Simulation summary

FeCo$_{4}$Ir [P4/mmm] by DFT (r2SCAN) (remark: metallic, and in good metals electrons carry most of the heat) => bulk/shear modulus ratio 1.95, longitudinal sound velocity 5.67 km/s, v$_{t}$ 3.13 km/s, average sound speed v$_{avg}$ 3.49 km/s, Debye temperature 456 K, κ$_{L}$,min 1.3 W/(m·K)
indium titanate [Pnma] by DFT (r2SCAN) => bulk/shear modulus ratio 2.25, longitudinal sound velocity 6.84 km/s, v$_{t}$ 3.62 km/s, average sound speed v$_{avg}$ 4.04 km/s, Debye temperature 527 K, κ$_{L}$,min 1.5 W/(m·K)
Sc$_{5}$Fe [C2/m] by DFT (r2SCAN) (remark: metallic, and in good metals electrons carry most of the heat) => bulk/shear modulus ratio 1.69, longitudinal sound velocity 5.46 km/s, v$_{t}$ 3.14 km/s, average sound speed v$_{avg}$ 3.48 km/s, Debye temperature 371 K, κ$_{L}$,min 0.84 W/(m·K)
Mn$_{2}$RhIr [I4/mmm] by DFT (r2SCAN) (remark: metallic, and in good metals electrons carry most of the heat) => bulk/shear modulus ratio 1.59, longitudinal sound velocity 5.42 km/s, v$_{t}$ 3.17 km/s, average sound speed v$_{avg}$ 3.51 km/s, Debye temperature 439 K, κ$_{L}$,min 1.2 W/(m·K)
Zr3NbSn2C2 [P3m1] by DFT (r2SCAN) (remark: metallic, and in good metals electrons carry most of the heat) => bulk/shear modulus ratio 1.77, longitudinal sound velocity 5.80 km/s, v$_{t}$ 3.29 km/s, average sound speed v$_{avg}$ 3.66 km/s, Debye temperature 420 K, κ$_{L}$,min 1.0 W/(m·K)
Sc2IrPt3Si4 [P-4m2] by DFT (r2SCAN) (remark: metallic, and in good metals electrons carry most of the heat) => bulk/shear modulus ratio 2.95, longitudinal sound velocity 5.17 km/s, v$_{t}$ 2.50 km/s, average sound speed v$_{avg}$ 2.81 km/s, Debye temperature 332 K, κ$_{L}$,min 0.89 W/(m·K)
Ba2Cd [I4/mmm] by r2SCAN+rVV10 (remark: metallic, and in good metals electrons carry most of the heat) => bulk/shear modulus ratio 1.70, longitudinal sound velocity 2.43 km/s, v$_{t}$ 1.39 km/s, average sound speed v$_{avg}$ 1.55 km/s, Debye temperature 129 K, κ$_{L}$,min 0.23 W/(m·K)
Ta$_{4}$WCr [P4/mmm] by DFT (r2SCAN) (remark: metallic, and in good metals electrons carry most of the heat) => bulk/shear modulus ratio 3.13, longitudinal sound velocity 4.42 km/s, v$_{t}$ 2.09 km/s, average sound speed v$_{avg}$ 2.35 km/s, Debye temperature 275 K, κ$_{L}$,min 0.74 W/(m·K)
LuMoO$_{4}$ [C2/c] by r2SCAN+U => bulk/shear modulus ratio 2.20, longitudinal sound velocity 5.97 km/s, v$_{t}$ 3.18 km/s, average sound speed v$_{avg}$ 3.55 km/s, Debye temperature 465 K, κ$_{L}$,min 1.3 W/(m·K)
La$_{4}$BiSb$_{3}$ [I4/mmm] by r2SCAN+rVV10 (remark: metallic, and in good metals electrons carry most of the heat) => bulk/shear modulus ratio 1.71, longitudinal sound velocity 3.88 km/s, v$_{t}$ 2.22 km/s, average sound speed v$_{avg}$ 2.47 km/s, Debye temperature 224 K, κ$_{L}$,min 0.43 W/(m·K)
C$_{12}$H$_{2}$AgBr$_{2}$N$_{4}$ [P$\bar{1}$] by r2SCAN+rVV10 => bulk/shear modulus ratio 2.00, longitudinal sound velocity 3.41 km/s, v$_{t}$ 1.87 km/s, average sound speed v$_{avg}$ 2.08 km/s, Debye temperature 262 K, κ$_{L}$,min 0.71 W/(m·K)
TiFeRuSn [F$\bar{4}$3m] by DFT (r2SCAN) => bulk/shear modulus ratio 1.64, longitudinal sound velocity 5.91 km/s, v$_{t}$ 3.43 km/s, average sound speed v$_{avg}$ 3.81 km/s, Debye temperature 464 K, κ$_{L}$,min 1.2 W/(m·K)
CaIn$_{2}$Ga [P4/mmm] by DFT (r2SCAN) (remark: metallic, and in good metals electrons carry most of the heat) => bulk/shear modulus ratio 1.58, longitudinal sound velocity 3.73 km/s, v$_{t}$ 2.19 km/s, average sound speed v$_{avg}$ 2.42 km/s, Debye temperature 251 K, κ$_{L}$,min 0.55 W/(m·K)
MgZrPd$_{6}$ [P4/mmm] by DFT (r2SCAN) (remark: metallic, and in good metals electrons carry most of the heat) => bulk/shear modulus ratio 2.69, longitudinal sound velocity 4.87 km/s, v$_{t}$ 2.43 km/s, average sound speed v$_{avg}$ 2.72 km/s, Debye temperature 324 K, κ$_{L}$,min 0.87 W/(m·K)
barium calcium tungstate [Fm$\bar{3}$m] by DFT (r2SCAN) => bulk/shear modulus ratio 1.76, longitudinal sound velocity 5.74 km/s, v$_{t}$ 3.26 km/s, average sound speed v$_{avg}$ 3.63 km/s, Debye temperature 439 K, κ$_{L}$,min 1.1 W/(m·K)
Hf$_{3}$NiIr$_{2}$Ga$_{2}$Al [Amm2] by DFT (r2SCAN) (remark: metallic, and in good metals electrons carry most of the heat) => bulk/shear modulus ratio 2.00, longitudinal sound velocity 4.80 km/s, v$_{t}$ 2.63 km/s, average sound speed v$_{avg}$ 2.93 km/s, Debye temperature 344 K, κ$_{L}$,min 0.87 W/(m·K)